Calculated properties

Meep, on r²SCAN with the gap of HSE06 gives monoclinic In2V2O7 (C2/m) (gap: HSE06, wavelength: 219, period: 113, width: 34, height: 170) a wire-grid extinction ratio at 219 nm of 21.6 dB and a wire-grid transmittance at 219 nm of 28 %.